Q: What does DFT (r2SCAN) give for tetragonal Co4Sn6Zr (space group #121)?
A: The field gradient Vzz (Zr) is 4.72 ×10²¹ V/m², the field gradient's asymmetry (Zr) is 0.00, the quadrupole coupling size (Zr) is 20.1 MHz, the highest NQR line (Zr) is 6.03 MHz, the field gradient Vzz (Co) is -2.02 ×10²¹ V/m² and the field gradient's asymmetry (Co) is 0.07.